Task: estimate the HSE06 result for Cu1 In4 Ni1 (#123) (same cell size and shape as NiAuIn4).
Answer: lowest optical phonon frequency at Γ (imaginary shown as negative) 62.76 cm⁻¹